DFT results

Within r2SCAN, a Zn atom (bonded to 4 O; 3.67 Å from the defect) at an O vacancy holding one H (charge -1; as H on metal; the missing O was bonded to 3 In and 1 Zn; nearest metals In at 1.7 Å, Zn at 2.0 Å, In at 2.5 Å, In at 2.7 Å and In at 2.8 Å) in low-density a-InGaZnO4 model with ρ = 5.53 g·cm⁻³ (remark: such values missed their lab check; a learned potential made the glass; it may ionize in a larger cell; metals trap two of the electrons, and in HSE06 such forms are almost never as stable as charge +1) is found to have a nuclear quadrupole coupling constant C_Q of ⁶⁷Zn of 23.5 MHz and an asymmetry parameter η of the electric field gradient tensor of 0.73.

Within PBEsol (partly with r2SCAN force constants) + T-matrix and Boltzmann transport, a tellurium atom occupying a carbon lattice site (Te_C) in 3C-silicon carbide [F-43m] (charge +1, 1 unpaired electron, no free-carrier scattering, 1e20 defects/cm³) (remark: the same calculation in r2SCAN missed its lab check on dopants that give free carriers; the defect's scattering is probably a little low; leaves out scattering by the defect's spin or reorientation) is found to have a mean inverse phonon lifetime at 2 THz from defect-induced force-constant changes alone of 0.10 ns⁻¹, a mean inverse phonon lifetime at 3 THz from defect-induced force-constant changes alone of 0.62 ns⁻¹, a mean inverse phonon lifetime at 4 THz from defect-induced force-constant changes alone of 2.6 ns⁻¹, a mean inverse phonon lifetime at 6 THz from defect-induced force-constant changes alone of 45 ns⁻¹, a mean inverse phonon lifetime at 8 THz from defect-induced force-constant changes alone of 160 ns⁻¹ and a mean inverse phonon lifetime at 12 THz from defect-induced force-constant changes alone of 80 ns⁻¹.

Shear displacement of 1/2[11-1] across the (112) slip plane in CuPd [Pm-3m] was studied in r2SCAN (remark: not checked against measurements), where its unstable stacking-fault energy, relaxed only along the normal equals 495 mJ/m², its fractional slip displacement at the energy maximum, relaxed only along the plane normal equals 0.5, its theoretical shear strength from the maximum slope of the γ-surface slip path, with relaxation only perpendicular to the slip plane equals 6.49 GPa and its γ-surface energy at the full slip vector, atoms relaxed only perpendicular to the slip plane equals 207 mJ/m².

The ligand transfer F* + SiCl2(CH3)2 → Cl* + SiFCl(CH3)2, which hands Cl to a top Al atom (originally bonded to 5 F) on glassy AlF3 (1.39 nm² cell) was studied in r2SCAN+rVV10 (remark: one site of one small amorphous model), where its atomic charge of the reacting Al atom at the transition state from Bader analysis equals 2.63 e, its atomic charge of the reacting F atom at the transition state from Bader analysis equals -0.90 e, its atomic charge of the reacting Si atom at the transition state from Bader analysis equals 2.94 e and its atomic charge of the reacting Cl atom at the transition state from Bader analysis equals -0.76 e.

Cd on Hf's site in monoclinic HfO2 [P21/c] (net spin 2 μB at charge +2 and 1 μB at charge +1) was studied in HSE06 (remark: the same atoms are lower as another defect), where its configuration coordinate displacement ΔQ for the +2/+1 transition equals 3.17 amu^½ Å and its maximum displacement of any atom between the q = +2 and q = +1 geometries equals 0.14 Å.

An O atom (neighbours In at 2.10 Å (which has 5 O), In at 2.22 Å (6 O), In at 2.30 Å (5 O), In at 2.35 Å (6 O); 2.99 Å from the defect) at an O vacancy holding one H (charge +1; as H on metal; the missing O was bonded to 2 In and 1 Ga; nearest metals In at 1.8 Å, In at 2.0 Å, Ga at 2.8 Å, In at 3.6 Å and Ga at 3.7 Å) in amorphous In-Ga oxide (In:Ga = 1:1) was studied in HSE06 ΔSCF on r2SCAN geometries (remark: not checked against measurements; a learned potential made the glass; includes a lasting rearrangement of the glass; without the cell's charged background, about 0.2 eV higher per unit of positive charge), where its ΔE_B(O 1s) with respect to the pristine-film O average equals -0.21 eV.

Interstitial P in In3AlAs4 [P-43m] (an ordered alloy) was studied in DD-RSH-CAM (remark: a lower state may be missing; spin-orbit coupling matters here, and is left out; a charge may not be stable; this method missed its lab check), where its charge-state transition level (3+/1+) referenced to the VBM equals 0.01 eV, its charge-state transition level (3+/1+) under the CBM equals 1.14 eV, its charge-state transition level (0/1−) referenced to the VBM equals 1.11 eV and its charge-state transition level (0/1−) under the CBM equals 0.05 eV.

Within RPBE on rescaled rev-vdW-DF2 geometries, As substituting for one Si atom at a depth of 0.6 Å in Co/Si-terminated CoSi(100) (remark: the same calculation in rev-vdW-DF2 missed its lab check on pure metals; the clean slab may be magnetic) is found to have a formation energy of substitutional As at the Si site relative to AsH3(g) − 3/2 H2(g) and Si(s) of 0.22 eV.

the aqueous cleavage of the Zn-O bond of Zn(OH)(H2O)2-OGa(OH)2(H2O) (a cluster model of an oxide of In, Ga, Zn or Sn, such as IGZO or ITO) by HF2⁻ (3 further explicit waters, etchant at 1 mol/L, an alternative to the lowest path found, a path on which the metal first binds the new group) was studied in ωB97M-V/SMD//B3LYP-D4 (remark: this method missed its lab check; the metal has fewer neighbors than in many solids, so may react far more easily than its film; the metal may hold too few waters; ωB97M-V's barriers on metals are below measured ones; forms with a further bridge, which can be much lower, were left out), where its overall free-energy barrier ΔG‡ (25 °C, largest climb from the reactants or any earlier minimum) equals 17.6 kJ mol⁻¹.

the gas-phase reaction Ir(Me-amd)(CO)2 + NH3 → Ir(NH2)(CO)2 + HMe-amd (Me-amd: N,N'-dimethylacetamidinato) was studied in ωB97M-V//PBE0-D3(BJ) (remark: not checked against measurements), where its reaction enthalpy at 298 K equals 119.8 kJ mol⁻¹, its Gibbs energy change on reaction at 298 K and 1 bar equals 112 kJ mol⁻¹, its Gibbs energy change on reaction at 500 K and 1 bar equals 103 kJ mol⁻¹ and its Gibbs energy change on reaction at 700 K and 1 bar equals 94 kJ mol⁻¹.

Within r2SCAN, an H atom (neighbours In at 1.86 Å (which has 5 O), In at 1.96 Å (5 O); nearest O at 2.63 and 2.71 Å) at interstitial H (charge -1; as H on metal; nearest metals In at 1.9 Å, In at 2.0 Å, Zn at 3.1 Å, Zn at 3.3 Å and Zn at 3.5 Å) in amorphous phase of In-Ga-Zn-O with 2:1:2 cation stoichiometry (remark: such values missed their lab check, which had only other elements; a learned potential made the glass; usually not the lowest form at this charge; includes a lasting rearrangement of the glass) is found to have a ²H NMR quadrupolar coupling parameter C_Q of 0.067 MHz and an asymmetry parameter η of the electric field gradient tensor of 0.07.

Within r2SCAN, Si substituting for Mo at the tetragonal MoSi2(110)/Ti-terminated TiN(111) coincidence interface (one antisite atom per 0.71 nm², matched at 4:9 surface cells, rotated by 0.1°, TiN strained by 0.9% and 0.6%) (remark: not checked against measurements; an idealized interface, with no sites tried inside the TiN; the conductor would break within itself first) is found to have a free-surface segregation energy from a substitutional site in bulk MoSi2 (negative if bound) (antisite atom on the TiN fracture surface) of -4.67 eV.